one-shot HSE06 on r2SCAN+rVV10 orbitals and geometries run on free-standing HfO2 slab (parent phase: polar orthorhombic Pca21, orientation: (101), cation layers: 8), polar c axis, coverage of 4 H2O per 36 Å² on each face (remark: not checked against measurements; it may have no barrier to the lower form; some molecules are loosely bound and turn easily; sensitive to the arrangement of H; only metastable) finished: change in ionisation energy from the bare film (from the bulk band edge, mean of both faces) = -0.18 eV
transition-state theory on optB88-vdW//r2SCAN+rVV10 run on clean (0001) surface of ruthenium, reaction Ru(EtCp)(dmpd) → C14H19Ru* + H* (by C-H scission; Ru(EtCp)(dmpd) = (2,4-dimethylpentadienyl)(ethylcyclopentadienyl)ruthenium) at a full inhibitor layer of bis(dimethylamino)dimethylsilane (bound by SiMe2(NMe2)2 → SiC6H17N2* + ½ H2; 1.9 per nm²), A = 1.57 nm², P = 10 Pa (remark: not checked against measurements; an unconfirmed saddle; assumes that the H is carried off; the inhibitors move aside, over an unknown barrier; with estimated vibrations) finished: log10 of the net rate per site in s⁻¹, ignoring competing reactions (150 °C) = -2.2, log10 of the net rate per site in s⁻¹, ignoring competing reactions (250 °C) = -2.0, log10 of the net rate per site in s⁻¹, ignoring competing reactions (350 °C) = -1.8
optB88-vdW//r2SCAN+rVV10 run on SiOCH, modeled as methylated amorphous SiO2 with 2.8 Si-CH3 and 1.4 OH per nm², tris(tert-butoxy)(hydroxy)silane adsorbed, 1.45 nm² surface unit cell (remark: not checked against measurements; one patch of a glass that a learned potential made; the slab may have a lower form) finished: molecular adsorption energy (negative if bound) = -1.37 eV
r2SCAN+rVV10 run on SiH2 adsorbed on bare Si(100), with buckled dimers (p(2×2)), coverage 0.85 per nm², intact finished: shortest bond from adsorbate Si to surface Si = 2.32 Å, largest change in Si-H bond length on adsorption = -0.040 Å
ωB97M-V/SMD//B3LYP-D4 run on third intermediate in the aqueous cleavage of the Si-N bond of Si(NH2)F2-NHSiH3 (a cluster model of silicon nitride) by water, 3 further explicit waters, in pure water, associative path; at this point: adduct finished: Si-N Wiberg bond order (bond to the leaving group) = 0.77, intrinsic atomic orbital charge on the central Si = 1.91 e, intrinsic atomic orbital charge on the leaving N = -1.20 e, Si-O Wiberg bond order (new bond) = 0.71
transition-state theory on r2SCAN+rVV10 run on amorphous Si3N4 with 4.3 NH2 and 4.3 NH per 100 Å² of surface, RuO4 adsorbed on a full inhibitor layer of benzenethiol (bound by PhSH + NH2* → C6H5S* + NH3; 3.4 per nm²), less one molecule per cell,, A = 1.16 nm², P = 10 Pa (remark: not checked against measurements; one patch of a glass that a learned potential made; the slab has a lower form; with estimated vibrations) finished: log10 of the equilibrium fractional coverage by the intact molecule, ignoring reactions (250 °C) = -6.7
rev-vdW-DF2//r2SCAN+rVV10 run on (10-14)-oriented CoCl2 surface, reaction Co(THF)* + 2 Cl* → Co vacancy + CoCl2(THF)(g) at a top Co atom (originally bonded to 5 Cl), surface unit cell of 1.49 nm² (remark: not checked against measurements) finished: desorption energy of the etch product = 2.11 eV
RPBE//rev-vdW-DF2 run on surface reaction Si3H8_ads → SiH3SiH2_ads + SiH3_ads on tetragonal WSi2(112), Si termination (remark: not checked against measurements) finished: reaction energy (each species adsorbed separately) = -1.44 eV
rev-vdW-DF2 run on reaction MoCp(CO)* → Mo(Cp)* + CO* on Mo(110) finished: Mo-C distance in the transition state (breaking bond) = 3.48 Å, magnitude of the transition state's imaginary frequency (rigid slab) = 87 cm-1, net Bader charge on the adsorbate in the transition state = -0.61 e, zero-point correction to the forward barrier = 0.11 eV
r2SCAN+rVV10 run on hydrogenated amorphous SiCN with 39 atomic percent hydrogen (simulated as Si36N22C28H54), reaction Si-CH3 + H2O → Si-OH + CH4 of one molecule with one Si-CH3 bond, one bond chosen as representative, 1.87 Å long, coordination 2 N + 2 C at the attacked Si and 3 H + 1 Si at the leaving C, angles to the bond at that C 110°, 111°, 113° (remark: barely checked against measurements; the glass is a bond-switching model; probably about 0.2 eV too low, to judge by coupled cluster on molecules) finished: transition-state energy (relative to the free gas and the empty glass) = 1.85 eV, activation barrier (from the molecule's lowest state beside the bond) = 2.52 eV
PBE0-D3(BJ) run on gas-phase reaction Co(MeCp)2 + H2 → Co(MeCp)H + MeCpH (remark: a ground state's spin is unsure) finished: magnitude of the transition state's imaginary frequency = 1122 cm-1, H-H distance in the transition state (breaking bond) = 1.209 Å, Co-C distance in the transition state (breaking bond) = 2.557 Å, C-H distance in the transition state (forming bond) = 1.391 Å, Co-H distance in the transition state (forming bond) = 1.512 Å
ωB97M-V/SMD//B3LYP-D4 run on reaction HF + Si(GeH3)3(SiH2OH) → SiH2F(OH) + SiH(GeH3)3 in aqueous solution, 1 M undissociated species in pure water, implicit solvent only (remark: checked against only a few measurements; the continuum hydrates HF too weakly) finished: Gibbs energy of reaction at 25 °C = -137.2 kJ/mol, electronic energy of reaction = -127.7 kJ/mol
DFT-r2SCAN run on a-InGaZnO4 (low density, 4.75 g/cc), O atom (bonded to 1 In and 2 Zn; 3.04 Å from the defect) at interstitial H (charge -1; as a hydroxyl; nearest metals Zn at 2.4 Å, In at 2.6 Å, In at 2.6 Å, In at 2.9 Å and Zn at 3.2 Å) (remark: such values missed their lab check; a learned potential made the glass; it may ionize in a larger cell; metals trap two of the electrons, and in HSE06 such forms are almost never as stable as charge +1) finished: quadrupole coupling C_Q of ¹⁷O = 4.52 MHz, field-gradient asymmetry η = 0.24
r2SCAN+rVV10 run on bare Co(0001), C atom (in CH3Al; bonded to 3 H and Al) of reacted AlMe3 (split into CH3Al (on Co) and 2 × CH3 (on Co)), coverage 1.19 per nm² (remark: other products may be lower) finished: bond length C-H = 1.09 Å, bond length C-Al = 1.95 Å, height above the adsorbate-free surface's top heavy atom = 3.9 Å
LDA on r2SCAN+rVV10 geometries run on free-standing Hf0.5Zr0.5O2 slab (parent phase: polar orthorhombic Pca21, orientation: (011), cation layers: 4), bare faces, alternately stacked Hf and Zr planes, polar direction parallel to c (remark: not checked against measurements; includes the effect of the field from its faces' net charge; it may have no barrier to the lower form; only metastable) finished: excess energy per surface area (mean of both faces, relative to the crystal) = 1.920 J/m², energy relative to the bulk monoclinic (P21/c) phase = 1166.2 meV per cation
PBE0-D3(BJ)/SMD//B3LYP-D4 run on the aqueous reaction HF + Si(OH)3(OGa(OH)2(H2O)) → Si(OH)4 + GaF(OH)2(H2O), undissociated molecules at 1 mol/L in pure water, no explicit solvent (remark: checked against only a few measurements; the continuum hydrates HF too weakly) finished: Gibbs energy of reaction at 25 °C = -27.7 kJ/mol
r2SCAN+rVV10 run on saturated AlN(10-10) with one Al–NH2 bond per topmost Al and one N–H bond per topmost N, gain peak (mostly the antisymmetric C-H stretch of CH3 bonded to C) in the infrared difference spectrum (after less before, reacting groups only, field normal to the surface, 20 cm-1 line width) of the step N-H* + Hf(NEtMe)4 → N-Hf(NEtMe)3* + HNEtMe, 0.9 nm² supercell (remark: not checked against measurements; noisy force constants; the product may have lower forms) finished: infrared intensity gained (per cell, as that of one line of the same height) = 27 km/mol
DFT-r2SCAN run on interstitial C at the coincidence interface of tetragonal MoSi2(110) with β-Si3N4(0001), one solute atom per 0.53 nm², matched at 3:1 surface cells, rotated by 29.9°, Si3N4 strained by 3.1% and 2.8% (remark: not checked against measurements; an idealized interface, with no sites tried inside the Si3N4; the fracture surfaces are metastable; includes a transfer of charge that parted faces wouldn't have) finished: free-surface segregation energy from an interstitial site in bulk MoSi2 (negative if bound) (solute on the Si3N4 fracture surface) = -3.58 eV
DFT-HSE06 run on MgO (space group Fm-3m), Pb on Mg's site, in its lowest form at each charge (remark: the supercell may bias an open shell's anisotropy; not checked against measurements) finished: slope of the formation energy with tensile biaxial strain in the (001) plane (charge +1, Fermi level at the valence band top) = -221 meV/%, slope of the formation energy with tensile strain under uniaxial stress along [110] (charge +1, Fermi level at the valence band top) = -105 meV/%
optB88-vdW//r2SCAN+rVV10 run on clean (111) surface of copper, reaction Zr(NMe2)4 → Zr(NMe2)3* + NMe2* (Zr(NMe2)4 = tetrakis(dimethylamido)zirconium) at a full inhibitor layer of butanethiol (bound by BuSH → C4H9S* + ½ H2; 6.1 per nm²), less one molecule per cell,, 1.48 nm² surface unit cell (remark: not checked against measurements; a higher saddle may lie on the way; a surface atom is drawn up, over an unknown barrier; an unconfirmed saddle) finished: transition-state energy (relative to the separated reactants) = 2.57 eV, activation barrier (from the adsorbed state) = 3.48 eV, shift of the transition-state energy by the inhibitor (inhibited less uninhibited surface, each at its best site) = 3.65 eV
harmonic transition-state theory on RPBE//rev-vdW-DF2 run on surface step CH3NH(ads) → CH3N(ads) + H(ads) on CsCl-structured RuSi(110) with mixed Ru/Si termination finished: log10 of the forward rate constant in s⁻¹ (200 °C) = 2.4, log10 of the forward rate constant in s⁻¹ (300 °C) = 4.3, log10 of the forward rate constant in s⁻¹ (400 °C) = 5.6, log10 of the backward rate constant in s⁻¹ (300 °C, per site at unit coverages) = 3.5
HSE06 on r2SCAN+rVV10 geometries run on 3-cation-layer brookite TiO2(010) slab in vacuum, indexed with a = 9.2 Å, b = 5.4 Å, c = 5.1 Å, no adsorbates (remark: this method missed its lab check; the k-mesh can miss a band edge) finished: ionisation energy (from the bulk band edge, mean of both faces) = 8.03 eV
transition-state theory on r2SCAN+rVV10 run on hydroxylated m-ZrO2(-111) with 4.5 bridging OH/nm², reaction O-H* + HfCpCl3 → O-Hf(C5H5)Cl2* + HCl (HfCpCl3 = trichloro(cyclopentadienyl)hafnium), A = 1.33 nm², P = 10 Pa (remark: this method missed its lab check on sticking probabilities; a higher saddle may lie on the way; an unconfirmed saddle; an upper limit; includes a rearrangement of the surface; with estimated vibrations) finished: log10 of the net rate per site in s⁻¹, ignoring competing reactions (150 °C) = -6.4, log10 of the net rate per site in s⁻¹, ignoring competing reactions (250 °C) = -2.8, log10 of the net rate per site in s⁻¹, ignoring competing reactions (350 °C) = -0.4, log10 of the net rate per site in s⁻¹, ignoring competing reactions (450 °C) = 1.4
DFT-PBEsol run on Hf0.5Zr0.5O2 with the monoclinic P21/c structure, Gd acceptors on 6.25% of the cation sublattice, O-site vacancies (1.56%) providing charge compensation, in-plane lattice fixed to the polar phase's (001) plane at -1% biaxial strain, most stable orientation of this phase, one Hf15Zr15Gd2O63 special quasirandom structure (remark: not checked against measurements) finished: mean static permittivity (at fixed strain) = 18.6, static permittivity normal to the film (at fixed strain, with its long axis along the film's normal and its twofold axis in the film's plane) = 16.0, mean optical permittivity = 5.07, lowest principal static permittivity (at fixed strain) = 15.7, middle principal static permittivity (at fixed strain) = 19.6, highest principal static permittivity (at fixed strain) = 20.4
DFT-PBEsol run on Sc/Ta co-substituted anatase TiO2 with 4 Sc and 4 Ta on the Ti sublattice per 8 f.u., most stable ordering identified (P2/c), optimized at zero stress, undistorted anatase axes labeled so that a ≤ b, single-domain state at 0 K and fixed strain (remark: the same calculation in r2SCAN+rVV10 missed its lab check) finished: permittivity between fields of ±1 MV/cm (along b) = 16.4, polarization induced by 1 MV/cm (along b) = 1.36 μC/cm², energy density stored at 1 MV/cm (along b) = 0.68 J/cm³
r2SCAN+rVV10 run on Ce-alloyed polar Pca2₁ Hf0.5Zr0.5O2 with Ce on 6.25% of cation sites, in-plane lattice fixed to the polar phase's (111) plane at -1% biaxial strain, most stable orientation of this phase, one Hf15Zr15Ce2O64 special quasirandom structure finished: effective coordination number of Ce = 6.7, mean bond length of Ce = 2.258 Å, effective coordination number of Hf = 6.8, mean bond length of Hf = 2.129 Å, effective coordination number of Zr = 6.8, mean bond length of Zr = 2.141 Å
ωB97M(2)//PBE0-D3(BJ) run on gas-phase reaction SiH3N(C(CH3)(NCH3))(CH3) → SiHN(C(CH3)(NCH3))(CH3) + H2 (remark: the same calculation in ωB97M-V missed its lab check on main-group barriers) finished: activation enthalpy at 298 K (one step) = 245.6 kJ/mol
HSE06 on r2SCAN geometries run on amorphous In-Ga-Zn oxide (In:Ga:Zn = 2:1:1), In atom (bonded to 6 O at 2.08 to 2.24 Å), defect-free, quenched sample 1 (remark: such values missed their lab check, which had only other elements; a learned potential made the glass) finished: quadrupole coupling C_Q of ¹¹⁵In = 216 MHz
DFT-r2SCAN run on silicon carbide (space group F-43m, #216), coherent (111) twin boundary, twinned by rotation, not reflection, both in-plane axes shortened by 2% (remark: not checked against measurements) finished: fault energy = -13.7 mJ/m²
optB88-vdW//rev-vdW-DF2 run on HF adsorbed on Si-terminated IrSi(011) (axes b < a < c) (remark: the same calculation in rev-vdW-DF2 missed its lab check) finished: adsorption energy (negative if bound) = -0.33 eV
B2GP-PLYP-D3(BJ)//ωB97X-D3(BJ) run on gaseous Ni(CO)2(N2), name: dicarbonyl(dinitrogen)nickel (remark: not checked against measurements; the double hybrid and the other functionals disagree; spin-contaminated) finished: vertical electron affinity = -1.02 eV, adiabatic electron affinity = -0.49 eV, anion vertical detachment energy = -0.48 eV
LAK on r2SCAN geometries run on amorphous In-Ga-Zn-O (In:Ga:Zn = 5:1:6), O atom (of those within 4 Å) whose 1s level changes most at an O vacancy holding two H (charge 0) (remark: such values missed their lab check; a learned potential made the glass; some sites include a lasting rearrangement of the glass) finished: size of the quadrupole coupling C_Q of ¹⁷O (mean over 4 sites) = 2.16 MHz, size of the quadrupole coupling C_Q of ¹⁷O (lowest of 4 sites) = 1.49 MHz, size of the quadrupole coupling C_Q of ¹⁷O (highest of 4 sites) = 2.98 MHz, scatter (1σ) of the size of the quadrupole coupling C_Q of ¹⁷O (over 4 sites) = 0.62 MHz